Calculated properties

Ag$_2$HgSiSTe$_3$ in Cm by PET-OMat-S (machine-learned potential) → average volume per atom 30.4 A^3/atom